Cl₆K₂NaY in R3̄ | WC (remark: doubtful: the cell and its end members may not have kept one structure) | E_mix (ref. K₃YCl₆ and Na₃YCl₆, both R3̄): -6.967 meV atom⁻¹